Crystal & Symmetry & Theory & Result \\
\hline
YTa₂Pd₉ & P4/mmm, #123 & DFT (r2SCAN) & site moments (Ta) 0.20 μB \\
BaMgIrAl₂ & P4/mmm, #123 & DFT (r2SCAN) & site moments (Ba) 0.11 μB; site moments (Ir) 0.12 μB \\
Ba₅Ca & C2/m, #12 & DFT (r2SCAN) & site moments (Ca) 0.06 μB \\
Fr₂NaHgF₆ & Fm3̄m, #225 & DFT (r2SCAN) & site moments (Hg) 0.29 μB; site moments (F) 0.12 μB \\
Co3CrN4 & I-42m & DFT (r2SCAN) & site moments (Cr) -0.61 μB \\
PaOICl & R3m, #160 & r2SCAN+rVV10 & site moments (Pa) 0.65 μB \\
TiTa₄Fe₅ & P4/mmm, #123 & DFT (r2SCAN) & site moments (Ti) -0.67 μB \\
TiFeIr4Zn2 & P4/mmm & DFT (r2SCAN) & site moments (Ti) -0.10 μB; site moments (Fe) 3.41 μB; site moments (Ir) 0.27 μB \\
Ni2PdPt & P4/mmm & DFT (r2SCAN) & site moments (Ni) 0.95 μB; site moments (Pd) 0.37 μB; site moments (Pt) 0.40 μB \\
Eu₂NiPdGa₄ & Amm2, #38 & DFT (r2SCAN) & site moments (Ni) -0.05 μB \\
Sc2Hf2Sn2C & I4/mmm & DFT (r2SCAN) & site moments (Sc) 0.04 μB; site moments (Hf) 0.04 μB \\
Ca₂EuAsCl₃ & P4/mmm, #123 & r2SCAN+rVV10 & site moments (Eu) 6.81 μB; site moments (As) -0.04 μB \\